Calculated properties

- CuAlW₂O₈ (P2): DFT (LDA) (remark: doubtful) hole effective mass (harmonic mean over directions) 1.681 m_e